First-principles data

- VPtSSe3 (Pm): rev-vdW-DF2+SOC near-Fermi-level density of states (DOS, window half-width ≈ 0.2 eV) 0.333 states/eV per atom, maximum local spin moment 1.062 Bohr magnetons, max. abs. orbital moment on a single atom 0.015 Bohr magnetons
- Hf2PdAl3 (R-3m): DFT-PBEsol near-Fermi-level density of states (DOS, window half-width ≈ 0.2 eV) 0.871 states/eV per atom, Voigt–Reuss–Hill shear modulus 86.35 GPa, VRH-averaged elastic modulus E 215.3 GPa, elastic constant C11 254.8 GPa, elastic constant C12 71.68 GPa, elastic constant C13 87.43 GPa
- FeZn2Cu (P4/mmm): DFT (r2SCAN) near-Fermi-level density of states (DOS, window half-width ≈ 0.2 eV) 0.407 states/eV per atom, average Fermi velocity 6.101 10⁵ m/s, spin polarization P close to the Fermi level -31.28 %, maximum local spin moment 2.847 Bohr magnetons
- Rb2NaZnF6 (Fm-3m): DFT-PBEsol (remark: doubtful: the average over energy may be far from the value at the Fermi level itself, and can even change the other way) near-Fermi-level density of states (DOS, window half-width ≈ 0.2 eV) 0.855 states/eV per atom
- NiCuTe (F-43m), -2% (001) biaxial strain: DFT (r2SCAN) near-Fermi-level density of states (DOS, window half-width ≈ 0.2 eV) 0.503 states/eV per atom, average Fermi velocity 5.999 10⁵ m/s, E_strained − E_unstrained 3.939 meV per atom, mean in-plane stress (negative in compression) -1.558 GPa
- Hf3VP4 (P3m1): WC near-Fermi-level density of states (DOS, window half-width ≈ 0.2 eV) 0.522 states/eV per atom, spin polarization P close to the Fermi level 38.31 %
- TaTiNb4Si4 (P4/m), +1% biaxial strain in the (001) plane: DFT (r2SCAN) near-Fermi-level density of states (DOS, window half-width ≈ 0.2 eV) 0.518 states/eV per atom, E_strained − E_unstrained 3.851 meV per atom, mean in-plane stress (negative in compression) 3.787 GPa
- Ag5InSb (P4/mmm): WC near-Fermi-level density of states (DOS, window half-width ≈ 0.2 eV) 0.320 states/eV per atom